With harmonic transition-state theory on rev-vdW-DF2, we obtain for the dissociation of adsorbed SiCl₂I into adsorbed SiClI and Cl on the Ni/Si-terminated NiSi(111) surface (remark: this method missed its lab check on barriers; the surface itself rearranges; a bond is so stretched that an adsorbate may be little more than its pieces) a log10 of the backward rate constant in s⁻¹ (300 °C, per site at unit coverages) of 4.7.
Calculations on the reaction Co(CH3C(CH2)CH3)Cl* → CoCl* + CH3C(CH2)CH3* on Al/Co-terminated CoAl(110) with harmonic transition-state theory on rev-vdW-DF2 (remark: this method missed its lab check on barriers; the program warned about an electronic state; the saddle has no imaginary mode on a rigid slab) yield a log10 of the backward rate constant in s⁻¹ (300 °C, per site at unit coverages) of 3.9.
With harmonic transition-state theory on RPBE//rev-vdW-DF2, we obtain for *WOCl₄ + *SiI₃ → *WOCl₃ + *SiClI₃ on Si-terminated tetragonal-phase WSi₂(112) (remark: the surface itself rearranges; an adsorbate has partly split; close to its periodic image, so may depend on the cell's size; the barrier may be far too high, as the path may not begin at the reactant's lowest pose; only an estimate, as no saddle converged; further bonds break past the saddle) a log10 of the backward rate constant in s⁻¹ (300 °C, per site at unit coverages) of 7.1.
With harmonic transition-state theory on optB88-vdW//rev-vdW-DF2, we obtain for the reaction Si2H6* → SiH3SiH2* + H* on Mo(110) precovered with 1.7 (CH3)3CN per nm² (1.75 nm² cell) (remark: the same calculation in rev-vdW-DF2 missed its lab check on clean surfaces' barriers; the saddle is mainly another motion than the bond's breaking) a log10 of the backward rate constant in s⁻¹ (300 °C, per site at unit coverages) of -11.7 and a log10 of the reaction probability per collision from the gas (300 °C, if the layer doesn't block it) of -0.8.
With harmonic transition-state theory on RPBE//rev-vdW-DF2, we obtain for loss of one H from BH₂OC(CH₃)(CHC(CH₃)(O))* to form BHOC(CH₃)(CHC(CH₃)(O))* and H* on rhodium (211) (remark: a bond is so stretched that an adsorbate may be little more than its pieces) a log10 of the backward rate constant in s⁻¹ (300 °C, per site at unit coverages) of 6.3.
With harmonic transition-state theory on rev-vdW-DF2, we obtain for the surface reaction TiI₄* → TiI₃* + I* on the Al-terminated γ-TiAl(110) surface (remark: this method missed its lab check on barriers; DFT didn't follow the whole path) a log10 of the backward rate constant in s⁻¹ (300 °C, per site at unit coverages) of -1.9 and a log10 of the reaction probability per collision from the gas (300 °C) of 0.0.
With harmonic transition-state theory on RPBE//rev-vdW-DF2, we obtain for Cl loss from SiCl₂I* to give SiClI* and Cl* on Si-terminated C49-TiSi₂(021) (a axis shortest, b axis longest) (remark: the barrier may be far too high, as the path may not begin at the reactant's lowest pose) a log10 of the backward rate constant in s⁻¹ (300 °C, per site at unit coverages) of 2.1.
Calculations on the elementary step Al(CH₂CHCH₂)(C₂H₅)* → Al(CH₂CHCH₂)* + C₂H₅* on RhAl(110) with mixed Al/Rh termination with harmonic transition-state theory on r²SCAN+rVV10//rev-vdW-DF2 (remark: the same calculation in rev-vdW-DF2 missed its lab check on barriers; the path may not begin at the reactant's pose) yield a log10 of the backward rate constant in s⁻¹ (300 °C, per site at unit coverages) of 9.4.
With harmonic transition-state theory on rev-vdW-DF2, we obtain for the surface reaction N₂H₄(ads) + O(ads) → NH₂NH(ads) + OH(ads) on Ru(0001) bearing 5.9 preadsorbed O per nm² (A = 1.02 nm²) (remark: this method missed its lab check on clean surfaces' barriers) a log10 of the backward rate constant in s⁻¹ (300 °C, per site at unit coverages) of 9.1.
With harmonic transition-state theory on RPBE//rev-vdW-DF2, we obtain for the reaction Cu(acac)2* → Cu(CH3C(O)CHC(CH2)O)(acac)* + H* on Al-terminated θ-CuAl2(001) (acac: acetylacetonate) (remark: the surface itself rearranges; a bond is so stretched that an adsorbate may be little more than its pieces; it probably has a faster way to split) a log10 of the backward rate constant in s⁻¹ (300 °C, per site at unit coverages) of 4.3.
Calculations on bond scission in adsorbed Si₂H₆ to give 2 SiH₃* on the Co/Si-terminated surface of CoSi₂(110) with harmonic transition-state theory on optB88-vdW//rev-vdW-DF2 (remark: the same calculation in rev-vdW-DF2 missed its lab check on barriers; it probably has a faster way to split; no saddle was found on the path; a reactant or product has no intact minimum) yield a log10 of the backward rate constant in s⁻¹ (300 °C, per site at unit coverages) of 1.5.
With harmonic transition-state theory on RPBE//rev-vdW-DF2, we obtain for loss of one H from SiH₃OC(CF₃)(CHC(CF₃)(O))* to form SiH₂OC(CF₃)(CHC(CF₃)(O))* and H* on iridium (211) (remark: a pose with a barely broken bond is lower; it probably has a faster way to split; the saddle is mainly another motion than the bond's breaking) a log10 of the backward rate constant in s⁻¹ (300 °C, per site at unit coverages) of -1.0.
Calculations on CH₃CH* → CH₃C* + H* on W(110) with harmonic transition-state theory on RPBE//rev-vdW-DF2 yield a log10 of the backward rate constant in s⁻¹ (300 °C, per site at unit coverages) of 2.1.
With harmonic transition-state theory on r²SCAN+rVV10//rev-vdW-DF2, we obtain for the reaction CuI* + Al* → AlI* + Cu* on Cu(111) (remark: the same calculation in rev-vdW-DF2 missed its lab check on barriers; close to its periodic image, so may depend on the cell's size) a log10 of the backward rate constant in s⁻¹ (300 °C, per site at unit coverages) of 12.4.
Calculations on the reaction Mo(HI)NI* → MoNI* + HI* on Mo/N-terminated β-Mo2N(001) with harmonic transition-state theory on r²SCAN+rVV10//rev-vdW-DF2 (remark: the same calculation in rev-vdW-DF2 missed its lab check on barriers; no saddle, and the path may rise further; a reactant or product has no intact minimum) yield a log10 of the backward rate constant in s⁻¹ (300 °C, per site at unit coverages) of 8.8.
Calculations on AlH(CH₃)₂Br* + TiBr₃* → Al(CH₃)₂Br* + TiHBr₃* on Al₃Ti(110) (Al termination) with harmonic transition-state theory on r²SCAN+rVV10//rev-vdW-DF2 (remark: the same calculation in rev-vdW-DF2 missed its lab check on barriers; an adsorbate has partly split; the path may rise further; only an estimate, as no saddle converged; further bonds break past the saddle) yield a log10 of the backward rate constant in s⁻¹ (300 °C, per site at unit coverages) of 6.4.
With harmonic transition-state theory on RPBE//rev-vdW-DF2, we obtain for SiF₃N(CH₃)₂* → N(CH₃)₂* + SiF₃* on Si-terminated NbSi₂(101̄2) (remark: DFT didn't follow the whole path) a log10 of the backward rate constant in s⁻¹ (300 °C, per site at unit coverages) of 0.6 and a log10 of the reaction probability per collision from the gas (300 °C) of -16.1.
Calculations on I2* → 2 I* on Co(0001) with harmonic transition-state theory on r²SCAN+rVV10//rev-vdW-DF2 (remark: the same calculation in rev-vdW-DF2 missed its lab check on barriers; no saddle, as the path falls straight to the products; a reactant or product has no intact minimum) yield a log10 of the backward rate constant in s⁻¹ (300 °C, per site at unit coverages) of -15.0.
With harmonic transition-state theory on optB88-vdW//rev-vdW-DF2, we obtain for Al(C₂H₅)₃Cl* + RuCl₃* → Al(C₂H₅)₂Cl* + Ru(C₂H₅)Cl₃* on RuAl(100) (Al termination) (remark: the same calculation in rev-vdW-DF2 missed its lab check on barriers; close to its periodic image, so may depend on the cell's size; the barrier may be far too high, as the path may not begin at the reactant's lowest pose; only an estimate, as no saddle converged) a log10 of the backward rate constant in s⁻¹ (300 °C, per site at unit coverages) of -3.7.
With harmonic transition-state theory on rev-vdW-DF2, we obtain for dissociation of adsorbed MoO₂Br₂ into MoO₂Br* and Br* on Si-terminated t-MoSi₂(112) (tetragonal) (remark: this method missed its lab check on barriers; the surface itself rearranges) a log10 of the backward rate constant in s⁻¹ (300 °C, per site at unit coverages) of 1.9.
Calculations on splitting of molecularly adsorbed I2 into 2 I adatoms on Al/Ir-terminated IrAl(110) with harmonic transition-state theory on r²SCAN+rVV10//rev-vdW-DF2 (remark: the same calculation in rev-vdW-DF2 missed its lab check on barriers; no saddle, as the path falls straight to the products; a reactant or product has no intact minimum) yield a log10 of the backward rate constant in s⁻¹ (300 °C, per site at unit coverages) of -12.4.
With harmonic transition-state theory on RPBE//rev-vdW-DF2, we obtain for the dissociation of adsorbed SiHCl₃ into adsorbed SiCl₃ and H on the Co/Si-terminated CoSi(100) surface (remark: it probably has a faster way to split; an earlier saddle may be higher; further bonds break past the saddle) a log10 of the backward rate constant in s⁻¹ (300 °C, per site at unit coverages) of 6.8 and a log10 of the reaction probability per collision from the gas (300 °C) of -4.3.
Calculations on the elementary step Ta(CH₃)₂Cl* + * → Ta(CH₃)₂* + Cl* on TaSi₂(101̄2) with Si termination with harmonic transition-state theory on rev-vdW-DF2 (remark: this method missed its lab check on barriers) yield a log10 of the backward rate constant in s⁻¹ (300 °C, per site at unit coverages) of 9.2.
Calculations on bond scission in Ta(NH₂)F₅* to give TaF₅* and NH₂* on the N-terminated ε-TaN(101̄1) slab with harmonic transition-state theory on RPBE//rev-vdW-DF2 (remark: the barrier may be far too high, as the path may not begin at the reactant's lowest pose) yield a log10 of the backward rate constant in s⁻¹ (300 °C, per site at unit coverages) of -5.0.